1. ordered WS1.5Se0.5, two-dimensional (2D) nanosheet, -1.5% uniaxial strain along a shortest lattice vector: DFT-LDA (remark: doubtful) EA 3.70 eV
2. GeBiInTe4, sheet, +0.5% biaxial strain in its plane: DFT-LDA (remark: doubtful) EA 4.81 eV
3. CaSn3O4, two-dimensional (2D) nanosheet: PBEsol+D3(BJ) (remark: doubtful) EA 2.69 eV
4. InS, two-dimensional (2D) nanosheet: PBE+D4 EA 4.72 eV
5. Mo2SSe3, sheet, -0.8% biaxial strain in its plane: optB86b-vdW (remark: doubtful) EA 4.24 eV
6. HfSn2Se6, two-dimensional (2D) nanosheet, -0.75% biaxial strain in its plane: DFT (PBEsol) EA 5.51 eV
7. Ge2BiSb3Te8, two-dimensional (2D) nanosheet: DFT (r2SCAN) (remark: doubtful) EA 4.14 eV
8. SnBiSbSe4, two-dimensional (2D) nanosheet: DFT (PBEsol) (remark: doubtful) EA 4.99 eV
9. WS2, sheet, +0.5% uniaxial strain in its plane, at right angles to a shortest lattice vector: HSE06@PBE EA 3.43 eV
10. W2MoS4Se2, two-dimensional (2D) nanosheet: HSE06@PBE (remark: doubtful) EA 3.63 eV
11. Sn2SSe, sheet: DFT (PBEsol) EA 3.37 eV
12. BaSb2Te4, two-dimensional (2D) nanosheet, on the lattice of PbSb2Te4: DFT (PBEsol) EA 4.37 eV